DFT results

tetragonal intermetallic SrCaMgAl₇ (space group P-4m2) (at p = 8 GPa) was studied in MVS, where its D(E) averaged from about 0.4 eV below to about 0.4 eV above E_F equals 0.189 states/eV per atom.